First-principles data

* gaseous La(OMe)2, name: dimethoxolanthanum: ωB97M-V//ωB97X-D3(BJ) La(6s) character of the attached electron's orbital at the anion's equilibrium geometry 73 %, La(5d) character of the attached electron's orbital at the anion's equilibrium geometry 12 %, fraction of the excess-electron orbital not spanned by the occupied free-atom shells at the anion equilibrium geometry 15 %, r.m.s. radius of the attached electron's orbital in the geometry-optimised anion 3.1 Å
* gaseous La(tBu)Cl2, name: (tert-butyl)dichlorolanthanum: ωB97M-V//ωB97X-D3(BJ) La(6s) character of the attached electron's orbital at the anion's equilibrium geometry 40 %, La(5d) character of the attached electron's orbital at the anion's equilibrium geometry 39 %, fraction of the excess-electron orbital not spanned by the occupied free-atom shells at the anion equilibrium geometry 18 %, r.m.s. radius of the attached electron's orbital in the geometry-optimised anion 2.6 Å
* gaseous LaI2, name: lanthanum diiodide: ωB97M-V//ωB97X-D3(BJ) La(6s) character of the attached electron's orbital at the anion's equilibrium geometry 64 %, La(5d) character of the attached electron's orbital at the anion's equilibrium geometry 32 %, r.m.s. radius of the attached electron's orbital in the geometry-optimised anion 2.5 Å
* gaseous LaMe2(OH), name: hydroxodimethyllanthanum: ωB97M-V//ωB97X-D3(BJ) La(6s) character of the attached electron's orbital at the anion's equilibrium geometry 43 %, La(5d) character of the attached electron's orbital at the anion's equilibrium geometry 19 %, fraction of the excess-electron orbital not spanned by the occupied free-atom shells at the anion equilibrium geometry 34 %, r.m.s. radius of the attached electron's orbital in the geometry-optimised anion 3.3 Å
* gaseous La(NH2)3, name: triamidolanthanum: ωB97M-V//ωB97X-D3(BJ) La(6s) character of the attached electron's orbital at the anion's equilibrium geometry 45 %, La(5d) character of the attached electron's orbital at the anion's equilibrium geometry 13 %, fraction of the excess-electron orbital not spanned by the occupied free-atom shells at the anion equilibrium geometry 39 %, r.m.s. radius of the attached electron's orbital in the geometry-optimised anion 3.7 Å
* gaseous LaH(OMe)2, name: hydridodimethoxolanthanum: ωB97M-V//ωB97X-D3(BJ) La(6s) character of the attached electron's orbital at the anion's equilibrium geometry 40 %, La(5d) character of the attached electron's orbital at the anion's equilibrium geometry 21 %, fraction of the excess-electron orbital not spanned by the occupied free-atom shells at the anion equilibrium geometry 36 %, r.m.s. radius of the attached electron's orbital in the geometry-optimised anion 3.2 Å